Simulation summary

β-moly disilicide, point defect Te_Si, chemical potentials referenced to the elemental phases; rev-vdW-DF2 with HSE06 band edges (remark: an unsure finite-size correction; not checked against measurements); formation energy with Fermi level in mid gap 4.46 eV; most stable charge with Fermi level in mid gap 2 e